Computed values

the study of a defect (r2SCAN, against HSE06's band edges) gives $\mathrm{Ni_{Cu}}$ in orthorhombic Cs$_{3}$Cu$_{2}$LiSTe$_{2}$ in Cmcm a defect formation energy at mid-gap under the most favorable growth conditions of 0.68 eV.
the study of a defect (r2SCAN, against HSE06's band edges) predicts that interstitial Cl in alpha-AlF3 in R-3c has a defect formation energy at mid-gap under the most favorable growth conditions of 5.76 eV and a formation energy of interstitial Cl at mid-gap, referenced to elemental Cl of 4.56 eV.
the study of a defect (r2SCAN, against HSE06's band edges) predicts that $\mathrm{Ge_{Ga}}$ in tetragonal As$_{27}$Ga$_{11}$Mg$_{8}$Sn$_{8}$ in I-4 has a defect formation energy at mid-gap under the most favorable growth conditions of -0.76 eV.
the study of a defect (r2SCAN, against HSE06's band edges) gives $\mathrm{C_{N}}$ in chalcopyrite beryllium silicon nitride a defect formation energy at mid-gap under the most favorable growth conditions of 2.42 eV.
the study of a defect (r2SCAN+rVV10, against HSE06's band edges, with one trapped carrier's self-interaction removed) gives $\mathrm{H_{i}}$ in orthorhombic Cs$_{2}$PdTe$_{2}$ in Pmmn a defect formation energy at mid-gap under the most favorable growth conditions of 1.56 eV.
the study of a defect (r2SCAN+rVV10, against HSE06's band edges) predicts that $\mathrm{H_{i}}$ in orthorhombic AsGaSe in Pnma has a defect formation energy at mid-gap under the most favorable growth conditions of 1.42 eV.
the study of a defect (r2SCAN+rVV10, against HSE06's band edges) gives Au on Hg's site in K2HgSnS4 in I-42m a defect formation energy at mid-gap under the most favorable growth conditions of 0.71 eV.
the study of a defect (r2SCAN+rVV10, against HSE06's band edges) gives $\mathrm{H_{i}}$ in orthorhombic ordered BeSn$_{0.5}$Si$_{0.5}$Sb$_{0.5}$As$_{1.5}$ in P222$_{1}$ a defect formation energy at mid-gap under the most favorable growth conditions of 1.67 eV.
the study of a defect (r2SCAN, against HSE06's band edges) gives $\mathrm{H_{i}}$ in orthorhombic Cu$_{2}$SiTe$_{4}$Zn in Pna2$_{1}$ a defect formation energy at mid-gap under the most favorable growth conditions of 1.42 eV.
the study of a defect (r2SCAN+rVV10, against HSE06's band edges, with one trapped carrier's self-interaction removed) gives $\mathrm{Na_{Cd}}$ in hexagonal ordered Mg$_{0.25}$Cd$_{0.75}$I$_{2}$ in P6$_{3}$mc a defect formation energy at mid-gap under the most favorable growth conditions of 0.86 eV.
the study of a defect (r2SCAN, against HSE06's band edges) predicts that $\mathrm{H_{i}}$ in scheelite-type barium molybdate in I4$_{1}$/a has a defect formation energy at mid-gap under the most favorable growth conditions of 0.71 eV.
the study of a defect (r2SCAN, against HSE06's band edges) predicts that $\mathrm{Cd_{Ag}}$ in delafossite AgO$_{2}$Sc in R-3m has a defect formation energy at mid-gap under the most favorable growth conditions of 1.51 eV.
the study of a defect (r2SCAN, against HSE06's band edges) gives $\mathrm{H_{i}}$ in rhombohedral Cu$_{3}$LaS$_{3}$ in R-3 a defect formation energy at mid-gap under the most favorable growth conditions of 1.86 eV.
the study of a defect (r2SCAN+rVV10, against HSE06's band edges) gives $\mathrm{H_{i}}$ in tetragonal BeCdSiTe$_{4}$ in I-4 a defect formation energy at mid-gap under the most favorable growth conditions of 1.77 eV.
the study of a defect (r2SCAN+rVV10, against HSE06's band edges) gives $\mathrm{K_{Ba}}$ in tetragonal AgBa$_{4}$F$_{4}$LiNa$_{2}$Te$_{4}$ in P-4m2 a defect formation energy at mid-gap under the most favorable growth conditions of -0.44 eV.
the study of a defect (r2SCAN+rVV10, against HSE06's band edges, with one trapped carrier's self-interaction removed) predicts that S on Cl's site in Rb2TlAs2Cl9 in P-3m1 has a defect formation energy at mid-gap under the most favorable growth conditions of 0.16 eV and an acceptor-related emission peak energy of 1.69 eV.
the study of a defect (r2SCAN, against HSE06's band edges) gives $\mathrm{N_{O}}$ in wadsleyite (magnesium orthosilicate) in Imma a defect formation energy at mid-gap under the most favorable growth conditions of 2.60 eV.
the study of a defect (r2SCAN+rVV10, against HSE06's band edges) predicts that $\mathrm{H_{i}}$ in orthorhombic AsS$_{6}$Sb$_{3}$ in Pmc2$_{1}$ has a defect formation energy at mid-gap under the most favorable growth conditions of 0.35 eV.
the study of a defect (r2SCAN+rVV10, against HSE06's band edges) gives $\mathrm{H_{i}}$ in orthorhombic Be$_{4}$CdTe$_{5}$ in Cmc2$_{1}$ a defect formation energy at mid-gap under the most favorable growth conditions of 1.42 eV.
the study of a defect (r2SCAN, against HSE06's band edges) gives $\mathrm{H_{i}}$ in orthorhombic scandium tungstate a defect formation energy at mid-gap under the most favorable growth conditions of 0.55 eV.
the study of a defect (r2SCAN, against HSE06's band edges) gives $\mathrm{F_{i}}$ in rhombohedral MgSiN$_{2}$ (magnesium silicon nitride) in R-3m a defect formation energy at mid-gap under the most favorable growth conditions of 7.21 eV and a formation energy of interstitial F at mid-gap, referenced to elemental F of 1.93 eV.
the study of a defect (r2SCAN, against HSE06's band edges) gives $\mathrm{N_{O}}$ in zinc aluminate spinel in Fd-3m a defect formation energy at mid-gap under the most favorable growth conditions of 2.34 eV.
the study of a defect (r2SCAN, against HSE06's band edges) predicts that $\mathrm{H_{i}}$ in orthorhombic ordered Na$_{0.5}$Li$_{0.5}$B$_{6}$C in Imma has a defect formation energy at mid-gap under the most favorable growth conditions of 1.49 eV.
the study of a defect (r2SCAN, against HSE06's band edges) gives interstitial H in NaLi2Sb in Fm-3m a defect formation energy at mid-gap under the most favorable growth conditions of 1.91 eV.